Calculated properties

| crystal | symmetry | case | theory | remark | result |
|---|---|---|---|---|---|
| amorphous Ga-Zn oxide (Ga:Zn = 1:5) | - | Zn atom (bonded to 3 O at 1.86 to 2.02 Å), defect-free, quenched sample 4 | r²SCAN with semicore states | such values missed their lab check; a learned potential made the glass; the sign means little, as η is near 1 | ⁶⁷Zn quadrupolar coupling constant C_Q -42.7 MHz |
| the aqueous cleavage of the Si-C bond of SiF3-C(SiH3)3 (a cluster model of SiC or SiCO) by F⁻ | - | 3 further explicit waters, etchant at 1 mol/L, associative path | LC-ωPBE-D3(BJ)/SMD//B3LYP-D4 | this method missed its lab check | reactant-complex free energy at 25 °C, referenced to the free reactants 38.9 kJ/mol; ΔG of the first intermediate (adduct) vs. separated reactants at 25 °C -9.4 kJ/mol; Gibbs energy of the Si–O bond-forming transition state (TS2) at 25 °C measured from the reactants at infinite separation 6.8 kJ/mol; G(INT2, adduct) − G(separated reactants) at 25 °C 1.9 kJ/mol; ΔG(INT3) vs. separated reactants (bond broken, new group on the center, 25 °C) 77.6 kJ/mol; free energy of TS4 (3 hydrogen transfers) relative to the isolated reactants at 25 °C 78.7 kJ/mol |
| rearranged form of amorphous Al2O3 with OH, after replacing 1.8 OH per nm² by F | - | reaction OH(surface) + HF(g) → F(surface) + H2O(g), 1.11 nm² cell | RPBE//r²SCAN+rVV10 | not checked against measurements; a lower structure may exist; one patch of a glass that a learned potential made | mean ΔE_rxn from 0.9 nm⁻² up to this coverage -0.30 eV |
| Al(C₂H₅)I* dissociating to Al(C₂H₅)* + I* on Al/Cu-terminated η2-CuAl(001) (b < c < a) | - | - | harmonic transition-state theory on r²SCAN+rVV10//rev-vdW-DF2 | the same calculation in rev-vdW-DF2 missed its lab check on barriers; the saddle has no imaginary mode on a rigid slab | log₁₀ of the forward rate constant k_f (s⁻¹) at 200 °C 9.6; log₁₀ of the forward rate constant k_f (s⁻¹) at 300 °C 10.1; log₁₀ of the forward rate constant k_f (s⁻¹) at 400 °C 10.4; log10 of the reverse rate constant in s⁻¹ at 300 °C, per site at unit coverages 10.7 |
| a-InGaZnO (In:Ga:Zn = 1:4:1) | - | O atom (bonded to 1 In, 2 Ga and 1 Zn; to 2 Ga and 1 Zn without the defect; 3.25 Å from the defect) at interstitial H (charge +1; as a hydroxyl; nearest metals Ga at 2.4 Å, Zn at 2.5 Å, Ga at 3.1 Å, Ga at 3.2 Å and Ga at 3.3 Å) | r2SCAN meta-GGA | such values missed their lab check; a learned potential made the glass; includes a lasting rearrangement of the glass; the sign means little, as η is near 1 | nuclear quadrupole coupling constant C_Q of ¹⁷O -4.23 MHz; EFG asymmetry parameter η 0.95 |
| wurtzite GaN | P63mc | Fe on Ga's site next to interstitial N, net spin 4 μB at charge 0 and 3 μB at charge -1 | HSE06 hybrid DFT | such values missed their lab check | energy released on relaxing charge state 0 from the equilibrium geometry of charge state -1 to its own 0.47 eV; dimensionless Huang–Rhys coupling constant S for the defect relaxing in charge state 0 from its charge -1 geometry 13; effective phonon energy at charge 0, 0/-1 configuration coordinate 29 meV; energy released on relaxing charge state -1 from the equilibrium geometry of charge state 0 to its own 0.50 eV; dimensionless Huang–Rhys coupling constant S for the defect relaxing in charge state -1 from its charge 0 geometry 12; effective phonon energy at charge -1, 0/-1 configuration coordinate 34 meV |
| Si-doped InSb (F-43m, 4.5×10²⁰ cm⁻³, 3.12% of In sites substituted) | - | neutral dopants in a periodic supercell, lattice constants fixed at the undoped r2SCAN+rVV10 values, without SOC | LAK on r²SCAN geometries | not checked against measurements | Fermi energy measured from the bottom of the conduction band for rigid filling of the undoped host bands with as many electrons 0.861 eV; rigid-band density of states at the Fermi level of the undoped host at the same electron concentration 2.7e+21 per eV per cm³ |
| Os₂Al₃ | I4/mmm, no. 139 | unsupported nanowire of diameter 0.44 nm with its axis along [110], made, 5 atoms/cell, cell formula Al₃Os₂ | r2SCAN meta-GGA | this method missed its lab check on elements' work functions; partly reconstructed from the ideal cut; magnetic here, unlike the bulk, perhaps spuriously | Φ 4.15 eV |
| aniline adsorbed on Ge(110), with one H on each top Ge atom | - | coverage 0.74 per nm², intact | HSE06-D3//r²SCAN+rVV10 | not checked against measurements | adsorption energy, defined as E(adsorbate/surface) − E(surface) − E(free adsorbate) -0.58 eV |
| PbZrO₃ | Pbam, no. 55 | gold-for-lead substitution, 4h site, CN = 8 (O), d_avg = 2.73 Å | r²SCAN with HSE06 band edges | such peaks were too low in GaN; this method missed its lab check on levels | emission peak energy for radiative hole capture in charge state -3 1.26 eV |
| the second transition state in the aqueous cleavage of the B-N bond of B(NH2)2-NHB(NH2)2 (a cluster model of boron nitride) by acid hydrolysis with H3O⁺ | - | 3 further explicit waters, etchant at 1 mol/L, associative path; at this point: H transfer | B3LYP-D4/C-PCM | - | B(central)–N(leaving) bond length 1.492 Å; magnitude of the imaginary vibrational frequency 327 1/cm |
| gas-phase dissociative ionization e⁻ + ScEt2(NH2) → ScEt2 + NH2⁺ + 2 e⁻ | - | - | PBE0-D3(BJ)//ωB97X-D3(BJ) | not checked against measurements | thermodynamic threshold energy at 0 K 15.40 eV |
| a-GaZnO (Ga:Zn = 5:1) | - | O atom (neighbours Ga at 1.87 Å (which has 4 O), Ga at 1.87 Å (4 O), Zn at 1.97 Å (4 O); 2.53 Å from the defect) at an O vacancy (charge 0; the missing O was bonded to 2 Ga and 1 Zn; nearest metals Ga at 1.4 Å, Ga at 1.6 Å, Zn at 2.3 Å, Ga at 2.8 Å and Ga at 3.2 Å), broadening of 1 eV, energy axis shifted so the ZnO peak matches experiment | r²SCAN with a full core hole | such values missed their lab check; a learned potential made the glass | oxygen K-edge XAS onset (0.25 Mb cross-section threshold) 532.99 eV; centre of gravity of the oxygen K-edge X-ray absorption spectrum over 528–548 eV 538.55 eV; photon energy of the 1st of 2 absorption maxima at the oxygen K edge 535.4 eV; absorption peak position E_peak at the O K edge (peak 2 of 2) 546.1 eV |
| hydroxylated (0001) surface of hexagonal La₂O₃ with 10.0 OH groups per nm² | - | Ti atom (in C4H12N2Ti; bonded to 2 N, and to 2 O of the surface) of the adsorbed product of the step O-H* + O-Ti(NMe2)3* → (O)2Ti(NMe2)2* + HNMe2 (earlier: Ti(NMe2)4 binds at O-H and loses NMe2 as HNMe2), adsorbed at a surface density of 0.83 × 10¹⁴ per cm² | r²SCAN on r²SCAN+rVV10 geometries | one of several forms of this termination; the surface is metastable, as it has a lower form; the product may have lower forms | Q_Bader of Ti (ground state) 2.08 e |
| β-ZrF₄(100) with one added ZrF₄ unit | - | reaction ZrH2* + F* + H2(g) → ZrH3* + HF(g) at the added Zr atom (originally bonded to 6 F), lateral cell area of 1.54 nm² | HSE06-D3(BJ)//r²SCAN+rVV10 | not checked against measurements | reaction energy of the ligand uptake step 1.79 eV |
| hydroxylated α-cristobalite SiO₂(101) (single silanols, 4.9 OH/nm²) | - | reaction Si-O-H* + SiMe3(NMe2) → Si-O-SiMe3* + HNMe2 (next cycle's ligand exchange; following O-H* + SiCl4 → O-SiCl3* + HCl and then O-SiCl3* + H2O → O-SiCl2(OH)* + HCl and then O-SiCl2(OH)* + H2O → O-SiCl(OH)2* + HCl and then O-SiCl(OH)2* + H2O → O-Si(OH)3* + HCl; the grafted Si is bonded to one O of the surface), periodic cell with a 1.63 nm² cross section | r²SCAN+rVV10 | so low a frequency is only rough | lower limit of the transition-state imaginary vibrational frequency 119 1/cm |
| wurtzite AlN | P63mc | Y on Al's site next to Zr on Al's site, charge -1, spin 1, about Cs symmetry, nucleus: Zr with 5 N at 2.10 to 2.79 Å, part of the defect and with the most spin | HSE06 hybrid DFT | hardly checked against measurements for such a metal; sensitive to the k-mesh; much of the isotropic part may be the PAW potential's error; the isotropic part is numerically unsure by about 3 MHz; the orbital term is left out, and may be large; the isotropic part lacks core polarization | ⁹¹Zr isotropic hyperfine coupling constant 6.60 MHz |
| ordered Hf₀.₅Zr₀.₅O₂ | Pc, no. 7 | fluorine–titanium complex (F_O–Ti_Hf), chemically ordered alloy, most stable configuration at every charge state | r2SCAN meta-GGA | not checked against measurements | relaxation volume ΔV_rel of the -1 charge state, Fermi energy at the valence band edge 1.9 Å3; charge-state -1 relaxation volume, Fermi level pinned to the conduction band edge -0.1 Å3 |
| gaseous CoOI | - | name: iodooxocobalt | binary-encounter-Bethe (BEB) theory on G0W0 levels//ωB97X-D3(BJ) | not checked against measurements | maximum total ionisation cross section by electron impact 9.98 Å²; position of the maximum in the electron ionisation cross-section 72 eV |
| β-Ga2O3 (C2/m) with P on 8.33% of the Ga sites (3.2×10²¹ cm⁻³) | - | periodic array of neutral dopants, site beside 4 O, at the undoped r2SCAN lattice, site symmetry m, no spin-orbit coupling | r2SCAN meta-GGA | not checked against measurements; another form is close in energy, and other methods may prefer it | CB group velocity divided by that of the pristine host, corrected for supercell folding and taken at the level one electron per impurity atom would reach 0.92; spectral weight of the unfolded conduction band at the level corresponding to one electron per dopant 81 %; contribution of phosphorus orbitals to the conduction band at the hypothetical Fermi surface for one electron per dopant 2.9 %; host CB weight on the substitution site before doping (at E_F for one electron per dopant) 3.6 % |
| gas-phase ligand exchange Ru(acac)2(CO)2 + BH3 → RuH(acac)(CO)2 + BH2OC(CH3)(CHC(CH3)(O)) | - | acac: acetylacetonate | transition-state theory with Eckart tunneling on PW6B95-D3(BJ)//ωB97X-D3(BJ) (ωB97X-V for some structures) | not checked against measurements; overstated, as the saddle lies below the reactants | log10 of the bimolecular rate constant in cm³/(molecule·s) at 100 °C (high-pressure limit) -10.5; log10 of the bimolecular rate constant in cm³/(molecule·s) at 200 °C (high-pressure limit) -11.1; log10 of the bimolecular rate constant in cm³/(molecule·s) at 300 °C (high-pressure limit) -11.5; log10 of the bimolecular rate constant in cm³/(molecule·s) at 400 °C (high-pressure limit) -11.8 |
| reactant complex of the gas-phase ligand exchange Cu(iPr-amd) + SiH(CH3)3 → CuH + Si(CH3)3(N(C(CH3)(NCH(CH3)2))(CH(CH3)2)) | - | singlet; iPr-amd: N,N'-diisopropylacetamidinate | PBE0-D3(BJ)//ωB97X-D3(BJ) | not checked against measurements | enthalpy relative to the separated reactants at 298 K -108.3 kJ/mol |
| near-interface H interstitial in SiO₂/Si(111) | - | 3.4 Å into a-SiO₂ from interface 1, 1 O neighbours at q = +1, 1 Si neighbours at q = -1, E_F = E_VBM(Si), vs. H₂ molecules | HISS | one site in one model; includes a wider rearrangement of the stack; its rebonding leaves an atom further out short of a bond; not checked against measurements | E_f (q = -1) 3.08 eV |
| clean (111) surface of platinum | - | C atom (in C2H6In; bonded to 3 H and In; one of 2 alike) of the adsorbed product of the step InMe3 → InMe2* + Me*, adsorbed at a surface density of 0.94 × 10¹⁴ per cm² | RPBE ΔSCF on r²SCAN+rVV10 geometries | its lab check passed, but had no case like this; the program warned about the relaxation's electronic state; the product may have lower forms | C 1s binding energy (referenced to the Fermi level, calibrated to one measured line) 282.60 eV |